{"formula": "Ga5InFe2Zr8", "sg": "#139", "xc": "DFT-PBEsol", "formation energy [eV/atom]": -0.43}
{"formula": "low-temperature monoclinic barium bismuthate", "sg": "#14", "case": "[010]–[100] shear strain: +1.2%", "xc": "PET-OMAD-S (machine-learned potential)", "energy relative to the unstrained structure [meV per atom]": 0.449, "shear stress τ [GPa]": 0.734}
{"formula": "K3Cs3H4F2", "sg": "#5", "xc": "HSE12s", "computed bandgap [eV]": 4.02}
{"formula": "MgCd4Zn2Te7", "sg": "Imm2", "case": "-2% uniaxial strain along [100]", "xc": "DFT-r2SCAN", "directionally averaged hole effective mass (harmonic mean) [mₑ]": 0.266, "energy relative to the unstrained structure [meV per atom]": 2.074, "uniaxial stress (+ tensile, − compressive) [GPa]": -0.958}
{"formula": "Pt4Ni3Fe", "sg": "#139", "xc": "EAM (force field)", "bulk modulus [GPa]": 213}
{"formula": "AuHf4GeC2", "sg": "#187", "case": "(0001) in-plane biaxial strain of -1.5%", "xc": "r2SCAN+SOC", "density of electronic states g(E) within roughly 0.2 eV on either side of the Fermi level [states/eV per atom]": 0.427, "energy relative to the unstrained structure [meV per atom]": 7.330, "mean biaxial stress (tension positive) [GPa]": -4.967}
{"formula": "Co5Al3", "sg": "P3m1", "case": "on the lattice of Cu5Al3", "xc": "DFT-HSE06", "computed bandgap [eV]": 0.00}
{"formula": "D0a Ni3Ta", "xc": "LAK", "density of electronic states g(E) within roughly 0.2 eV on either side of the Fermi level [states/eV per atom]": 0.583}
{"formula": "Al4Zr5", "sg": "#193", "xc": "HSEsol", "computed bandgap [eV]": 0.00}
{"formula": "CuPtWNb", "sg": "#25", "xc": "DFT-PBEsol", "lowest zone-center optical phonon frequency (negative if imaginary) [1/cm]": 61.78}
{"formula": "Na4KCl5", "sg": "#71", "xc": "DFT-r2SCAN", "Hill-averaged shear modulus GH [GPa]": 14.67, "Young's modulus (Voigt–Reuss–Hill average) [GPa]": 36.77, "polycrystalline Poisson's ratio ν (Hill average)": 0.253, "isotropic aggregate VP [km/s]": 4.561, "polycrystalline shear wave velocity [km/s]": 2.622}
{"formula": "C30H15IN9", "sg": "#1", "case": "pressurized to 2 GPa", "xc": "vdW-DF2", "remark": "doubtful: the cell isn't fully relaxed", "max. atomic spin moment ms [Bohr magnetons]": 0.072}
{"formula": "Pt2LaSrP2", "sg": "#164", "case": "(0001) in-plane biaxial strain of -2%", "xc": "rev-vdW-DF2", "density of electronic states g(E) within roughly 0.2 eV on either side of the Fermi level [states/eV per atom]": 0.300}
{"formula": "Sc4Ni6SiGe", "sg": "P-3m1", "case": "-1.6% uniaxial strain along [11-20]", "xc": "MACE-MPA-0 (machine-learned potential)", "mean atomic volume [Å³/atom]": 14.0}
{"formula": "Ba3SrNi2As2O12", "sg": "P-4m2", "xc": "DFT-PBEsol", "density of electronic states g(E) within roughly 0.4 eV on either side of the Fermi level [states/eV per atom]": 0.672}
{"formula": "HfAg2Rb2Te4", "sg": "#12", "case": "(001) in-plane biaxial strain of +2%", "xc": "SOGGA", "mean atomic volume [Å³/atom]": 30.7}